In5Hf2(100) (P4/mbm, no. 127), slab thickness = 15.3 Å / r2SCAN meta-GGA / E_vac − E_F: 3.84 eV
ordered HfSe1.2Te0.8 (Cm, no. 8) / rVV10 / density of electronic states g(E) within roughly 0.4 eV on either side of the Fermi level: 0.198 states/eV per atom
AcAt3(0001) (P63/m, no. 176), slab thickness = 12.3 Å / HSE06 hybrid DFT / surface energy γ: 0.22 J/m²
KBiSSe (R3m), (11-20) surface, 4.2 Å film / WC (remark: doubtful: it includes the strain energy of another functional's geometry) / surface energy γ: 0.30 J/m²